Simulation summary

PBEsol run on cubic Nb₆AlSn (space group Pm3̄, no. 200) (remark: doubtful: the cell and its end members may not have kept one structure) finished: energy of mixing ΔE_mix (reference states: Nb₃Al and Nb₃Sn, both in space group Pm3̄n) = 2.480 meV per atom